First-principles data

| Compound | Case | Theory | Remark | Isotropic ¹¹⁵In hyperfine coupling a [MHz] | Axial ¹¹⁵In hyperfine coupling b (A∥ = a + 2b) [MHz] |
|---|---|---|---|---|---|
| bixbyite In2O3 | defect pair of indium-site molybdenum and oxygen-site nitrogen, charge +1, spin 1/2, on the In site with 6 O at a mean 2.19 Å, about C1 symmetry, nucleus: In with 5 O at 2.16 to 2.19 Å and 1 N at 2.40 Å, 3.31 Å from the atom with the most spin | PBEsol on HSE06 geometries | not a gapped ground state in this method; the isotropic part lacks core polarization | 78.2 | -0.50 |